Calculated properties

r2SCAN on HSE06 geometries run on rutile SnO2 [P4_2/mnm], gallium on the tin site complexed with nitrogen on the oxygen site, charge -1, spin 1/2, about C2v symmetry, nucleus: O with 3 Sn at 2.04 to 2.09 Å, 2.71 Å from the atom with the most spin (remark: in a test radical the isotropic part was over 25% off the all-electron value) finished: ¹⁷O A_iso = 6.72 MHz, anisotropic ¹⁷O hyperfine coupling constant b (A∥ = a + 2b) = -1.32 MHz